Simulation summary

Within HSE06, a Sn-vacancy complex (V_C–Sn_C) in cubic carbon (Fd-3m) (charge -1, spin 1/2, about C2h symmetry, nucleus: C with 3 C at 1.51 to 1.52 Å and 1 Sn at 2.09 Å, with the most spin, mean of 4 alike) is found to have a principal ¹³C hyperfine value (smallest in size) of 46.6 MHz, a principal ¹³C hyperfine value (middle in size) of 46.9 MHz, a principal ¹³C hyperfine value (largest in size) of 116 MHz and a core-polarization part of the isotropic ¹³C hyperfine coupling of -26.5 MHz. Within HSE06, an Al–Al defect pair (Al_Si–Al_Si) in 4H-carborundum (P63mc) (4H polytype, charge 0, spin 1, on the quasi-cubic site of Si and the quasi-cubic site of Si, about Cs symmetry, nucleus: C with 2 Si at 1.83 to 1.84 Å and 2 Al at 1.98 to 1.99 Å, with the most spin) (remark: the ground state is unsure; probably depends on the cell's size) is found to have a principal ¹³C hyperfine value (smallest in size) of 1.75 MHz, a principal ¹³C hyperfine value (middle in size) of -6.16 MHz, a principal ¹³C hyperfine value (largest in size) of 41.0 MHz and a core-polarization part of the isotropic ¹³C hyperfine coupling of -21.1 MHz.